Computed values

When SiHOC(CF3)(CHC(CF3)(O))/Ir(100) is calculated with RPBE//rev-vdW-DF2 (remark: the same calculation in rev-vdW-DF2 missed its lab check), the formation energy (against H2O(g), CH4(g), SiH4(g), HF(g) and H2(g)) is 9.43 eV.